Computed values

Compound & Space group & Case & Functional & Elastic strain energy [meV per atom] & Uniaxial stress (tension positive) [GPa] \\
\hline
LaYScAlO$_{6}$ & R3 & -0.5% axial strain in the [11$\bar{2}$0] direction & PET-MAD-S 1.6+D3(BJ) (machine-learned potential) & 0.233 & -1.189 \\